Simulation summary

TASK on r²SCAN geometries run on β polymorph of Ga₂O₃ (C2/m) with 6.3×10²⁰ selenium atoms per cm³ in place of 1.11% of its oxygen atoms, q = 0 dopants in a periodic supercell, 3 Ga first neighbours incl. 1 tetrahedral Ga, undoped-host r2SCAN lattice parameters, scalar-relativistic (remark: not checked against measurements) finished: theoretical Ē(Se p, gap) − EV = 0.74 eV, theoretical Se p gap-state band bottom, measured from the valence-band maximum = 0.63 eV, theoretical selenium p gap-level top above the VBM = 0.85 eV, electron occupancy of the Se p-derived defect level in the gap = 100 %, Se site projection of the Se p impurity level in the gap = 37 %